DFT results

CrHf4NbN6 (P-3m1); LDA (remark: doubtful: it includes the strain energy of another functional's geometry); heat of formation: -2.03 eV per atom
Sc3InN4 (C2/c, no. 15); PW91 (remark: doubtful: it includes the strain energy of another functional's geometry); heat of formation: -1.60 eV per atom
Ge2SSe (Amm2, no. 38); LDA (remark: doubtful: it includes the strain energy of another functional's geometry); heat of formation: -0.26 eV per atom
WMoO6 (P4/mmm, no. 123); RPBE (remark: doubtful: it includes the strain energy of another functional's geometry); heat of formation: -1.83 eV per atom
SnSeTe (P63mc, no. 186); PBE+D3(BJ); heat of formation: -0.10 eV per atom
P3Sb (Pm, no. 6); LDA; heat of formation: 0.11 eV per atom
Ta2Mo2SSe7 (P3m1, no. 156); r2SCAN+rVV10 (remark: doubtful: it includes the strain energy of another functional's geometry); heat of formation: -0.87 eV per atom
LiSn2SbBr8 (P4mm, no. 99); LDA (remark: doubtful: it includes the strain energy of another functional's geometry); heat of formation: -0.90 eV per atom
beta-HgS (F-43m); WC (remark: doubtful: it includes the strain energy of another functional's geometry); heat of formation: -0.21 eV per atom [experimental value: formation enthalpy = -53.6 kJ/mol (black, cubic)]
Au2In2SeS3 (C2, no. 5); r2SCAN; heat of formation: -0.46 eV per atom
InNa3O2 (Pmmm); LDA; heat of formation: -1.21 eV per atom
SnSi4C3Ge2 (P3m1, no. 156); optB86b-vdW (remark: doubtful: it includes the strain energy of another functional's geometry); heat of formation: 0.09 eV per atom
HfZrO4 (Cmmm, no. 65); LAK (remark: doubtful: it includes the strain energy of another functional's geometry); heat of formation: -3.85 eV per atom
MoReS2Te2 (P-6m2, no. 187); PBE+D3(BJ); heat of formation: -0.29 eV per atom
chalcopyrite CuGaS2 (I-42d); PBE; heat of formation: -0.58 eV per atom
HfVSe4 (P4/mmm, no. 123); PET-OMat-S (machine-learned potential); heat of formation: -0.64 eV per atom